Calculated properties

Q: What does optB88-vdW give for Sn$_3$Ge$_3$Se$_4$Te$_2$ in Cm (remark: doubtful: it includes the strain energy of another functional's geometry)?
A: The formation enthalpy is -0.3 eV per atom.

Task: estimate the OFR2 result for CaY$_2$O$_4$ in Fd$\bar{3}$m.
Answer: formation enthalpy -3.5 eV per atom

Task: estimate the PBEsol result for Ru3RhPt2 in P3m1.
Answer: formation enthalpy 0.0 eV per atom

Q: What does mBEEF give for Ti$_5$MoSi$_4$ in P4/m?
A: The formation enthalpy is -0.7 eV per atom.

Task: estimate the r2SCAN result for Hf$_2$Pt$_3$Pd in P4mm.
Answer: formation enthalpy -1.1 eV per atom

Q: What does r2SCAN+D3(BJ) give for BaAuO2 in P63/mmc?
A: The formation enthalpy is -1.5 eV per atom.

Task: estimate the mBEEF result for CuTe$_2$Se$_2$ in C2/c (remark: doubtful: it includes the strain energy of another functional's geometry).
Answer: formation enthalpy 0.0 eV per atom

Task: estimate the PBEsol result for Ti5As2S in Pbam.
Answer: formation enthalpy -1.1 eV per atom

Q: What does PBEsol give for NiCu$_2$Ru$_6$ in Immm?
A: The formation enthalpy is 0.1 eV per atom.

Q: What does r2SCAN-L give for ZrWSi in Pnma (remark: doubtful: it includes the strain energy of another functional's geometry)?
A: The formation enthalpy is -0.6 eV per atom.

Task: estimate the SCAN+rVV10 result for CdHgZnSe3 in Cm (remark: doubtful: it includes the strain energy of another functional's geometry).
Answer: formation enthalpy -0.5 eV per atom

Q: What does r2SCAN+D3(BJ) give for In$_3$GaTeSe$_3$ in Pm?
A: The formation enthalpy is -0.6 eV per atom.